Calculated properties

When the reaction Ru(C2H5)Cp(CO)2* → Ru(CH3CH)Cp(CO)2* + H* on Ru(10-11) is calculated with optB88-vdW//rev-vdW-DF2 (remark: this method puts whole depositions too far uphill), the reaction energy (each species adsorbed separately) is -1.26 eV.